compound; case; theory; remark; oxygen-17 quadrupolar coupling C_Q [MHz]; η (EFG)
a-InGaZnO4 (low density, 5.24 g/cc); "O atom (bonded to 1 In and 2 Ga; 2.78 Å from the defect) at an O vacancy holding one H (charge -1; as H on metal; the missing O was bonded to 2 In and 1 Ga; nearest metals Ga at 1.8 Å, In at 2.2 Å, In at 2.5 Å, Ga at 3.2 Å and In at 3.5 Å)"; DFT-r2SCAN; "such values missed their lab check; a learned potential made the glass; metals trap two of the electrons, and in HSE06 such forms are almost never as stable as charge +1; includes a lasting rearrangement of the glass"; 4.80; 0.79